First-principles data

Task: estimate the r²SCAN result for Ti3Zn5 (Cmmm).
Answer: Ti 3d orbital occupancy per atom 3.3, centre of gravity of the occupied Ti 3d states with respect to the Fermi energy -1.41 eV, Zn 3d orbital occupancy per atom 9.9 and centre of gravity of the occupied Zn 3d states with respect to the Fermi energy -7.32 eV

Q: What does r²SCAN give for ScPd2Sb (Fm-3m)?
A: The Sb 5p orbital occupancy per atom is 3.7 and the centre of gravity of the occupied Sb 5p states with respect to the Fermi energy is -4.21 eV.

Task: estimate the r²SCAN result for Ba2CaCu4O8 (Cmmm).
Answer: Ba 5p orbital occupancy per atom 5.9, centre of gravity of the occupied Ba 5p states with respect to the Fermi energy -10.88 eV, Cu 3d orbital occupancy per atom 9.2, centre of gravity of the occupied Cu 3d states with respect to the Fermi energy -2.90 eV, O 2p orbital occupancy per atom 5.2 and centre of gravity of the occupied O 2p states with respect to the Fermi energy -2.77 eV

Q: What does r²SCAN give for Cs4U2V2O13 (Pmmn)?
A: The Cs 5p orbital occupancy per atom is 5.9, the mean energy of the filled cesium 5p states measured from the valence band edge is -6.68 eV, the U 6d orbital occupancy per atom is 1.7, the mean energy of the filled uranium 6d states measured from the valence band edge is -3.19 eV, the U 5f orbital occupancy per atom is 2.5 and the mean energy of the filled uranium 5f states measured from the valence band edge is -1.74 eV.

Q: What does r²SCAN give for HfCuAs2 (P4/nmm)?
A: The Hf 5d orbital occupancy per atom is 3.1, the centre of gravity of the occupied Hf 5d states with respect to the Fermi energy is -4.00 eV, the Cu 3d orbital occupancy per atom is 9.7, the centre of gravity of the occupied Cu 3d states with respect to the Fermi energy is -3.90 eV, the As 4s orbital occupancy per atom is 1.6 and the centre of gravity of the occupied As 4s states with respect to the Fermi energy is -12.25 eV.

Q: What does r2SCAN+rVV10 give for BiInAl2Se6 (C2/c)?
A: The Al 3p orbital occupancy per atom is 1.6, the Se 4p orbital occupancy per atom is 4.6 and the mean energy of the filled selenium 4p states measured from the valence band edge is -2.47 eV.

Task: estimate the r2SCAN+U+rVV10 result for Tl2NiCl2F2 (C2/m).
Answer: Cl 3p orbital occupancy per atom 5.5, mean energy of the filled chlorine 3p states measured from the valence band edge -2.10 eV, F 2p orbital occupancy per atom 5.6 and mean energy of the filled fluorine 2p states measured from the valence band edge -3.39 eV

Q: What does r²SCAN give for YIr2AlB (Cmcm)?
A: The B 2p orbital occupancy per atom is 2.4 and the centre of gravity of the occupied B 2p states with respect to the Fermi energy is -3.70 eV.

Task: estimate the r²SCAN result for MnNiAs6 (C2/m).
Answer: As 4p orbital occupancy per atom 3.4 and centre of gravity of the occupied As 4p states with respect to the Fermi energy -3.94 eV

Task: estimate the r2SCAN+rVV10 result for Rb2HgPo (Fm-3m).
Answer: Rb 4p orbital occupancy per atom 6.0, mean energy of the filled rubidium 4p states measured from the valence band edge -11.13 eV, Hg 5d orbital occupancy per atom 10, mean energy of the filled mercury 5d states measured from the valence band edge -6.37 eV, Po 6p orbital occupancy per atom 5.3 and mean energy of the filled polonium 6p states measured from the valence band edge -0.46 eV

Q: What does r²SCAN give for Cu5Au2Zn5 (C2/m)?
A: The Cu 3d orbital occupancy per atom is 9.8, the centre of gravity of the occupied Cu 3d states with respect to the Fermi energy is -3.14 eV, the Au 5d orbital occupancy per atom is 9.8, the centre of gravity of the occupied Au 5d states with respect to the Fermi energy is -5.40 eV, the Zn 3d orbital occupancy per atom is 10 and the centre of gravity of the occupied Zn 3d states with respect to the Fermi energy is -7.80 eV.

Q: What does r²SCAN give for Y2ScCSb (P4/mmm)?
A: The Y 4d orbital occupancy per atom is 2.2, the Sc 3d orbital occupancy per atom is 1.8, the centre of gravity of the occupied Sc 3d states with respect to the Fermi energy is -2.22 eV, the C 2p orbital occupancy per atom is 3.4, the centre of gravity of the occupied C 2p states with respect to the Fermi energy is -2.83 eV and the Sb 5s orbital occupancy per atom is 1.5.

Task: estimate the r²SCAN result for Au6ZnSn2 (Cmmm).
Answer: Au 5d orbital occupancy per atom 9.7, centre of gravity of the occupied Au 5d states with respect to the Fermi energy -4.57 eV, Zn 3d orbital occupancy per atom 10, centre of gravity of the occupied Zn 3d states with respect to the Fermi energy -7.65 eV, Sn 5s orbital occupancy per atom 1.7 and centre of gravity of the occupied Sn 5s states with respect to the Fermi energy -6.92 eV

Task: estimate the r²SCAN result for Pd2CuAg2 (C2/c).
Answer: Pd 4d orbital occupancy per atom 9.5, centre of gravity of the occupied Pd 4d states with respect to the Fermi energy -2.28 eV, Cu 3d orbital occupancy per atom 9.8, centre of gravity of the occupied Cu 3d states with respect to the Fermi energy -2.12 eV, Ag 4d orbital occupancy per atom 9.9 and centre of gravity of the occupied Ag 4d states with respect to the Fermi energy -4.58 eV

Q: What does r²SCAN give for Pb2Sb2O7 (Naples yellow) (Ima2)?
A: The Sb 5p orbital occupancy per atom is 1.1, the mean energy of the filled antimony 5p states measured from the valence band edge is -5.33 eV, the O 2p orbital occupancy per atom is 5.0 and the mean energy of the filled oxygen 2p states measured from the valence band edge is -2.98 eV.

Q: What does r²SCAN give for PtAu15 (P-6m2)?
A: The Pt 5d orbital occupancy per atom is 9.2, the centre of gravity of the occupied Pt 5d states with respect to the Fermi energy is -2.32 eV, the Au 5d orbital occupancy per atom is 9.8 and the centre of gravity of the occupied Au 5d states with respect to the Fermi energy is -4.18 eV.

Task: estimate the r²SCAN result for TiPt4Zn2Ga (P4/mmm).
Answer: Ga 4s orbital occupancy per atom 1.2, centre of gravity of the occupied Ga 4s states with respect to the Fermi energy -7.99 eV, Ga 4p orbital occupancy per atom 2.6 and centre of gravity of the occupied Ga 4p states with respect to the Fermi energy -4.92 eV

Q: What does r²SCAN give for MgB (Fmmm)?
A: The B 2p orbital occupancy per atom is 3.0 and the centre of gravity of the occupied B 2p states with respect to the Fermi energy is -4.15 eV.

Task: estimate the r²SCAN result for Hf2BiAs (P6_3/mmc).
Answer: Hf 5d orbital occupancy per atom 3.2, centre of gravity of the occupied Hf 5d states with respect to the Fermi energy -2.88 eV, Bi 6s orbital occupancy per atom 1.6, centre of gravity of the occupied Bi 6s states with respect to the Fermi energy -11.48 eV, Bi 6p orbital occupancy per atom 3.6 and centre of gravity of the occupied Bi 6p states with respect to the Fermi energy -3.09 eV

Task: estimate the r2SCAN+rVV10 result for C12H30Cl3CoN6 (R-3).
Answer: C 2p orbital occupancy per atom 2.9, mean energy of the filled carbon 2p states measured from the valence band edge -5.68 eV, Cl 3p orbital occupancy per atom 5.7 and mean energy of the filled chlorine 3p states measured from the valence band edge -0.92 eV

Task: estimate the r²SCAN result for BaZn2GaAl (I-4m2).
Answer: Ba 5p orbital occupancy per atom 6.0, centre of gravity of the occupied Ba 5p states with respect to the Fermi energy -13.28 eV, Zn 3d orbital occupancy per atom 10, centre of gravity of the occupied Zn 3d states with respect to the Fermi energy -7.32 eV, Ga 4s orbital occupancy per atom 1.5 and centre of gravity of the occupied Ga 4s states with respect to the Fermi energy -5.87 eV

Q: What does r²SCAN give for Nb3AuGa (P2_13)?
A: The Nb 4d orbital occupancy per atom is 4.3, the centre of gravity of the occupied Nb 4d states with respect to the Fermi energy is -1.93 eV, the Au 5d orbital occupancy per atom is 9.4, the centre of gravity of the occupied Au 5d states with respect to the Fermi energy is -5.93 eV, the Ga 4s orbital occupancy per atom is 1.1 and the centre of gravity of the occupied Ga 4s states with respect to the Fermi energy is -7.56 eV.

Task: estimate the r2SCAN+rVV10 result for C12H16FeN6O2S2 (P-1).
Answer: Fe 3d orbital occupancy per atom 6.5, mean energy of the filled iron 3d states measured from the valence band edge -1.04 eV, C 2p orbital occupancy per atom 2.5, mean energy of the filled carbon 2p states measured from the valence band edge -5.95 eV, O 2p orbital occupancy per atom 5.0 and mean energy of the filled oxygen 2p states measured from the valence band edge -6.23 eV

Q: What does r²SCAN give for K2Na2Sb2F10·3H2O (Cmcm)?
A: The K 3p orbital occupancy per atom is 6.0, the mean energy of the filled potassium 3p states measured from the valence band edge is -11.16 eV, the Sb 5s orbital occupancy per atom is 1.6, the mean energy of the filled antimony 5s states measured from the valence band edge is -5.25 eV, the Sb 5p orbital occupancy per atom is 1.2 and the mean energy of the filled antimony 5p states measured from the valence band edge is -3.85 eV.

Task: estimate the r²SCAN result for BaPd2AgIn4 (R-3m).
Answer: Ba 5p orbital occupancy per atom 5.9, centre of gravity of the occupied Ba 5p states with respect to the Fermi energy -14.03 eV, Pd 4d orbital occupancy per atom 9.4, centre of gravity of the occupied Pd 4d states with respect to the Fermi energy -3.07 eV, Ag 4d orbital occupancy per atom 9.7 and centre of gravity of the occupied Ag 4d states with respect to the Fermi energy -5.58 eV

Task: estimate the r²SCAN result for Y2ScZrO (P4/mmm).
Answer: Y 4d orbital occupancy per atom 2.2, centre of gravity of the occupied Y 4d states with respect to the Fermi energy -1.28 eV, Sc 3d orbital occupancy per atom 1.6, centre of gravity of the occupied Sc 3d states with respect to the Fermi energy -0.79 eV, Zr 4d orbital occupancy per atom 2.9 and centre of gravity of the occupied Zr 4d states with respect to the Fermi energy -1.41 eV

Q: What does r²SCAN give for Hf3GeN2 (P6_3/mmc)?
A: The N 2p orbital occupancy per atom is 4.1 and the centre of gravity of the occupied N 2p states with respect to the Fermi energy is -5.88 eV.

Q: What does r²SCAN give for Ca8In2Ga (C2/m)?
A: The In 5s orbital occupancy per atom is 1.6, the centre of gravity of the occupied In 5s states with respect to the Fermi energy is -5.33 eV, the In 5p orbital occupancy per atom is 4.0, the centre of gravity of the occupied In 5p states with respect to the Fermi energy is -1.20 eV, the Ga 4s orbital occupancy per atom is 1.6 and the centre of gravity of the occupied Ga 4s states with respect to the Fermi energy is -5.87 eV.

Q: What does r²SCAN give for NaThO(AsO4) (C2/c)?
A: The As 4p orbital occupancy per atom is 1.2, the mean energy of the filled arsenic 4p states measured from the valence band edge is -5.17 eV, the O 2p orbital occupancy per atom is 4.9 and the mean energy of the filled oxygen 2p states measured from the valence band edge is -2.58 eV.

Task: estimate the r²SCAN result for AgCrSe2 (silver chromium diselenide) (P-3m1).
Answer: Ag 4d orbital occupancy per atom 9.9, mean energy of the filled silver 4d states measured from the valence band edge -3.82 eV, Cr 3d orbital occupancy per atom 4.7, mean energy of the filled chromium 3d states measured from the valence band edge -2.38 eV, Se 4p orbital occupancy per atom 4.7 and mean energy of the filled selenium 4p states measured from the valence band edge -3.29 eV

Q: What does r2SCAN+rVV10 give for InBi (indium bismuthide) (Fm-3m)?
A: The In 5s orbital occupancy per atom is 1.3, the centre of gravity of the occupied In 5s states with respect to the Fermi energy is -5.00 eV, the In 5p orbital occupancy per atom is 1.7, the Bi 6s orbital occupancy per atom is 1.7, the centre of gravity of the occupied Bi 6s states with respect to the Fermi energy is -10.74 eV and the Bi 6p orbital occupancy per atom is 3.2.

Q: What does r²SCAN give for ScZr2Ru2 (Cmcm)?
A: The Sc 3d orbital occupancy per atom is 1.7, the centre of gravity of the occupied Sc 3d states with respect to the Fermi energy is -1.92 eV, the Zr 4d orbital occupancy per atom is 3.0, the centre of gravity of the occupied Zr 4d states with respect to the Fermi energy is -2.20 eV, the Ru 4d orbital occupancy per atom is 7.4 and the centre of gravity of the occupied Ru 4d states with respect to the Fermi energy is -2.34 eV.